Task: estimate the r2SCAN+U+rVV10 result for the lead manganese bromide PbMnBr6 (P-31m, no. 162).
Answer: band centre from the valence band top (filled shells, Br 4p) -1.96 eV

Task: estimate the r2SCAN+rVV10 result for Cs3Sc2PuTe6 (C2/m).
Answer: band centre from the valence band top (filled shells, Pu 5f) -0.67 eV, electrons per atom (filled shells, Te 5s) 1.7, band centre from the valence band top (filled shells, Te 5s) -10.51 eV, electrons per atom (filled shells, Te 5p) 4.8 and band centre from the valence band top (filled shells, Te 5p) -1.99 eV

Q: What does r2SCAN+rVV10 give for the rubidium indium selenide Rb3InSe3 (C2/m, no. 12)?
A: The band centre from the valence band top (filled shells, Se 4p) is -0.87 eV.

Task: estimate the r2SCAN+rVV10 result for the lithium thallium zinc chloride LiTl2ZnCl5 (Cmc2_1, no. 36).
Answer: band centre from the valence band top (filled shells, Cl 3p) -2.55 eV

Q: What does r2SCAN+U+rVV10 give for Cs3TlMn2Br8 (P-3m1)?
A: The band centre from the valence band top (filled shells, Mn 3d) is -3.00 eV, the electrons per atom (filled shells, Br 4p) is 5.6 and the band centre from the valence band top (filled shells, Br 4p) is -1.67 eV.

Task: estimate the r2SCAN+rVV10 result for the cesium thallium gold sulfide Cs3TlAu6S5 (P31m, no. 157).
Answer: band centre from the valence band top (filled shells, Au 5d) -3.09 eV, electrons per atom (filled shells, S 3p) 4.8 and band centre from the valence band top (filled shells, S 3p) -2.71 eV

Task: estimate the r2SCAN+rVV10 result for Sb2Te3 (antimony telluride) (P-3m1, no. 164).
Answer: band centre from the valence band top (filled shells, Te 5p) -2.85 eV

Task: estimate the r2SCAN+rVV10 result for the palladium plutonium chloride PdPuCl6 (C2/m, no. 12).
Answer: band centre from the valence band top (filled shells, Cl 3p) -2.73 eV